First-principles data

Calculations on a (001)-oriented monoclinic Nb12WO33 surface in C2 with r2SCAN meta-GGA (remark: may be polar) yield a surface energy of 1.24 J/m².

With r2SCAN meta-GGA, we obtain for a (001)-oriented monoclinic Cu5Sn4 surface in C2/m (slab: large) an adsorption energy of H by r2SCAN of 0.02 eV, an adsorption energy of CO by r2SCAN of -0.63 eV and an adsorption energy of H less that of CO by r2SCAN of 0.65 eV.

With r²SCAN+rVV10, we obtain for monoclinic TlGa3(BO3)4 in P2/c a mean electron mass of 0.66 electron masses.

Calculations on orthorhombic LiTaNb2 in Cmme with r2SCAN meta-GGA yield an energy of formation of 0.09 eV per atom.

With r²SCAN+rVV10, we obtain for BaBi2Ru8O24 in P21/m a shear modulus of 42 GPa and a Young's modulus of 110 GPa.

Calculations on tetragonal CoAl5 in I4/mcm with r2SCAN meta-GGA yield an energy of the cheapest swap of two unlike atoms of 2.25 eV.

With r2SCAN meta-GGA, we obtain for tetragonal SrCaHf2O6 in P4_2/nmc a density of 7.30 g/cm³ and a cohesive energy of 7.01 eV/atom.

Calculations on tetragonal CsCrTe in P4/nmm with r²SCAN+rVV10 yield a largest atomic moment of 4.03 μB, a magnetisation of 0.00 T and a lead of parallel spins over the best other order of -245 meV per magnetic atom.

With the study of a defect (r²SCAN+rVV10, against HSE06's band edges), we obtain for interstitial H in PbThI6 in P-31c a defect's formation energy in mid-gap, under the growth that favours it of 1.70 eV and a formation energy of interstitial H⁺ at the valence-band top of 0.38 eV.

Calculations on Cu on Zn's site in KZnP in P63/mmc with r²SCAN, against HSE06's band edges yield a defect's acceptor level, above the valence-band top of 0.58 eV and a defect's deepest level, from the nearer band edge of 0.58 eV.

With r²SCAN+rVV10, we obtain for trigonal BaSi(PO4)N in P3_221 a net moment of 0.00 μB per atom.

With r2SCAN meta-GGA, we obtain for a (11-20)-oriented cubic SrLa7Al8O24 surface in Pm-3m a surface energy of 1.62 J/m².

Calculations on Al2Zr2S2F7 in I4/mmm with r2SCAN meta-GGA yield a volume of 13.9 Å³ per atom.

With r2SCAN meta-GGA, we obtain for tetragonal Ir6ZnGa4Al in P4mm a volume of 13.7 Å³ per atom.

Calculations on monoclinic Rb3SrIO6 in C2/c with r2SCAN meta-GGA yield an energy of formation of -1.56 eV per atom.

With r2SCAN meta-GGA, we obtain for a (010)-oriented orthorhombic La3CBi surface in Pnma a work function of 2.75 eV.

Calculations on a hydrogen interstitial defect (H_{i}) in tetragonal HgBe4Te5 in I-4 with the study of a defect (r²SCAN+rVV10, against HSE06's band edges) yield a defect's formation energy in mid-gap, under the growth that favours it of 1.67 eV.

With r2SCAN meta-GGA, we obtain for orthorhombic ZrPdSi in Pnma a net moment of 0.00 μB per atom.

Calculations on cubic HfZrRu2 in Fm-3m with r2SCAN meta-GGA yield a volume of 17.1 Å³ per atom.

Calculations on rhombohedral Ca3Mg3Al10Te20 in R3 with r2SCAN meta-GGA yield a volume of 32.7 Å³ per atom.

With r2SCAN meta-GGA, we obtain for CoGaO3 in C2/m a calculated band gap of 1.40 eV.

Calculations on TaNiPt in I4mm with r2SCAN meta-GGA yield a net moment of 0.00 μB per atom.

With DFT (PBEsol), we obtain for a (0001)-oriented trigonal LaHf6N9 surface in P-31m (remark: may be polar) a surface energy of 1.78 J/m².

With G₀W₀@r²SCAN, we obtain for BaSrSi2N4 in Cmc21 a calculated band gap by G0W0 of 4.55 eV.